crystal & symmetry & case & method & remark & result \\
\hline
indium gallium arsenide (In$_{2}$GaAs$_{3}$) & - & film, in (11$\bar{2}$0) orientation,, thickness ≈ 11 Å, indexed as {110} in the underlying cubic cell, Sb substituted for the outermost As & HSE06@PBE & - & electron affinity 3.93 eV \\
HInO$_{2}$ & Pmn2$_{1}$ & point defect H$_{i}^{0}$, 32-atom simulation cell, with respect to the elemental phases & r2SCAN+D3(BJ)-ATM & - & formation energy 1.45 eV \\
Bi$_{3}$ScO$_{4}$Se$_{2}$ & Amm2 & - & PBEsol & doubtful: the cell and its end members may not have kept one structure & energy of mixing from Bi2O2Se and Sc2O2Se in the I4/mmm structure 28.25 meV/atom \\
ReFe3 & - & (0001) film, about 10 Å thick ({0001} on the underlying hexagonal axes), with Ru for the outermost Fe & PBEsol & doubtful & mean distance to the nearest neighbour 2.462 Å; height between the outermost atoms 8.248 Å; distance from a replaced site to the nearest atom of the rest of the film 2.522 Å \\
(100) GeSc$_{2}$SeTe$_{3}$ surface & Imm2 & 5.7 Å thin film & PBEsol & - & ionization energy 4.83 eV \\
La-Pt-In compound LaPtIn & P$\bar{6}$2m & - & r2SCAN+SOC & - & density of states within about 0.2 eV of the Fermi level 0.675 states/eV per atom \\
YInGeMoS$_{8}$ & I$\bar{4}$m2 & - & LDA & doubtful & density of states within about 0.4 eV of the Fermi level 0.283 states/eV per atom \\
(11$\bar{2}$0) Sn$_{2}$SeTe surface & R$\bar{3}$m & 4.3 Å thin film & PBEsol & - & surface energy 0.26 J/m2 \\